Simulation summary

When manganese bromide (MnBr₂) (No. 166) is calculated with r²SCAN+U+rVV10, the shear modulus is 11.8 GPa, the Young's modulus E is 30.1 GPa, the Poisson's ratio is 0.27, the ρ is 4.41 g/cc, the hydrostatic bulk modulus is 19.9 GPa and the universal anisotropy index (5G_V/GR + KV/KR − 6) is 2.3. As measured, MnBr2 (P-3m1) has a density of 4.385 g/cm³ (298 K, specific gravity 25/4 C) and a bulk modulus of 18.7 GPa. We ran r²SCAN+rVV10 on Sr₂Sb₂Te (No. 139) and found that its Sr-4d N(EF) per eV per Sr atom is 0.16, its Sb-5s N(EF) per eV per Sb atom is 0.014, its Sb-5p N(EF) per eV per Sb atom is 0.28, its Te-5s N(EF) per eV per Te atom is 0.00 and its Te-5p N(EF) per eV per Te atom is 0.005.